Computed values

r2SCAN meta-GGA predicts that an O atom (bonded to 1 Ga and 2 Zn; 3.86 Å from the defect) at an O vacancy holding two H (charge +2; as one H on metal and a hydroxyl; the missing O was bonded to 2 In and 1 Ga; nearest metals Ga at 1.7 Å, In at 2.0 Å, In at 2.4 Å, Ga at 3.3 Å and Zn at 3.8 Å) in low-density amorphous InGaZnO4 (4.75 g/cm³) (remark: not checked against measurements; a learned potential made the glass; without the cell's charged background, about 0.2 eV higher per unit of positive charge; with the core hole its sign may differ) has an O 1s binding energy shift in the initial-state approximation, relative to the O mean in the pristine film of 0.15 eV and an O 1s BE shift (initial state only, same atom, defective minus pristine) of 0.05 eV.